| Crystal | Symmetry | Case | expt. | Method | Remark | Result |
|---|---|---|---|---|---|---|
| HfTi3V2Ta4C10 | Pm | - | - | MACE-MPA-0 (machine-learned potential) | - | bulk modulus K 306 GPa |
| Sc2Au2Zn3 | C2/m | (100) surface, 13.2 Å film | - | HSE06 | - | E_vac − E_F 3.69 eV |
| Mg3Y3RhPd2 | P-62m | - | - | r2SCAN | - | average DOS within approximately ±0.2 eV of the Fermi level 0.686 states/eV per atom |
| ordered SnS1.5Te0.5 | C2/m | nanosheet, layer count 2 | - | r²SCAN+D3(BJ) | - | cleavage energy 0.30 J/m2 |
| NiAgCu2 | R-3m | (11-20) surface, 3.9 Å film | - | PBEsol | - | E_vac − E_F 4.53 eV |
| Co2Pt2Ni3 | R3m | Cu substituting for Ni (site 2 of 3), 16.7% Cu | - | PBEsol | - | average DOS within approximately ±0.4 eV of the Fermi level 1.142 states/eV per atom; spin polarization near the Fermi level -62.02 %; largest single-site spin moment (m_max) 1.868 μ_B |
| VTaO5 | P4/n | (100) face, 10.2 Å thick film | - | MS1 | doubtful: the cell's symmetry or starting geometry may have kept it from a lower structure | IP 7.34 eV |
| Fe5Co3NiPd | Cm | - | - | EAM (force field) | - | volume 11.8 A^3/atom |
| Cd4SnS5 | I4/mmm | neutral S vacancy (next to 2 Cd and 4 Sn), 50-atom cell | - | BEEF-vdW | - | average DOS within approximately ±0.4 eV of the Fermi level 0.102 states/eV per atom |
| Ni2Co3Fe2 | C2/m | (100) face, 7.7 Å thick film | - | PBEsol | - | E_vac − E_F 4.31 eV |
| ordered HfS0.5Se1.5 | P2/m | Br dopant on a S site, sublattice concentration 1/4 | - | r²SCAN+D3(BJ) | - | lattice parameter a 6.205 Å; b lattice parameter 3.718 Å; unit-cell edge length c 12.88 Å; doped-site bond distance d_avg, averaged over the 3 nearest neighbours 2.811 Å; change in average atomic volume 0.573 % |
| Cr2MnZnF8 | C2/m | neutral Li interstitial, 24-atom cell | - | r²SCAN+rVV10 | not the ground state; doubtful | computed largest energy gap near the Fermi level 0.816 eV |
| Sc2AsPO6 | R3m | - | - | rSCAN | - | volume 14.3 A^3/atom |
| Pd2Au2Ag3 | C2/m | (110) surface, 11.0 Å film | - | LDA | - | computed VBM–CBM gap 0.00 eV |
| BiSr4Br5 | C2/m | (100) face, 9.2 Å thick film | - | PBEsol | - | electron affinity χ 2.07 eV |
| CdPb3S4 | Imm2 | (100) face, 6.1 Å thick film | - | optB88-vdW | - | computed VBM–CBM gap 0.44 eV |
| In4Pd5Hf | P4/mmm | - | - | r²SCAN+D3(BJ)-ATM+SOC | doubtful: it includes the strain energy of another functional's geometry | formation energy per atom -0.61 eV per atom |
| CoIr2Mn | P4/mmm | Fe dopant on a Mn site, sublattice concentration 1/8 | - | r²SCAN+rVV10 | doubtful: the run may have ended in a false, metastable or unconverged electronic or spin state | substitution energy 0.52 eV |
| LuHCl | R-3m | sheet, 1 layer | - | HSE06+D3(BJ) | doubtful | E_vac − E_F 2.83 eV |
| SnNiSb | Pmn21 | - | - | r2SCAN | - | lattice parameter a 3.504 Å; b lattice parameter 5.469 Å; unit-cell edge length c 6.505 Å; density 7.969 g/cm³; nearest-neighbor distance averaged over all atoms 2.550 Å; shortest nearest-neighbor distance 2.532 Å |
| AgPd2La3 | R-3c | - | - | SevenNet-0 (machine-learned potential) | - | bulk modulus K 58 GPa |
| Pd4Se | Fdd2 | - | Pd4Se (P-421c): band gap 0 eV (a metal, no gap) | HSE06 | - | computed VBM–CBM gap 0.00 eV |
| zinc-blende CdTe | F-43m | Ru substituting for Cd, 1 in 16 | - | r2SCAN | - | net spin magnetization integrated over the cell 2 μ_B; largest single-site spin moment (m_max) 1.513 μ_B |
| PdSrSb | - | thin film exposing the (11-20) face, ca. 9 Å thick, in the ordered crystal's own setting | - | HSE06 | - | average DOS within approximately ±0.2 eV of the Fermi level 0.547 states/eV per atom |
| KTlSe2 | I4/mcm | - | - | WC | - | computed VBM–CBM gap 1.02 eV |
| PbScBa2O6 | Fm-3m | neutral H interstitial, 40-atom host supercell | - | r²SCAN+SOC | doubtful: the average over energy may be far from the value at the Fermi level itself, and can even change the other way | average DOS within approximately ±0.4 eV of the Fermi level 0.715 states/eV per atom |
| RhIrBaSi2 | I-4m2 | (100) face, 8.2 Å thick film | - | PBEsol | - | average DOS within approximately ±0.2 eV of the Fermi level 0.455 states/eV per atom |
| CuMgBaAs2 | I-4m2 | - | - | MACE-MPA-0 (machine-learned potential) | - | formation energy per atom -0.68 eV per atom |
| Pt3Rh | Pm-3m | (111) face, 6.7 Å thick film | - | HSE06 | - | average DOS within approximately ±0.2 eV of the Fermi level 1.289 states/eV per atom |
| Mn5FeGe3 | P63/mcm | Co substituting for Mn (11-fold site), 1 in 20 | - | HSE03 | - | average DOS within approximately ±0.4 eV of the Fermi level 0.340 states/eV per atom; spin polarization near the Fermi level -45.79 %; net spin magnetization integrated over the cell 74.85 μ_B; largest single-site spin moment (m_max) 3.606 μ_B |
| Ga2Au2ZrMg2 | C2/m | - | - | r2SCAN | doubtful: two programs disagree under PBEsol | optical constant n at 193 nm 1.041 |
| Bi2CuCs5 | R-3m | - | - | PBEsol | - | formation energy per atom -0.31 eV per atom |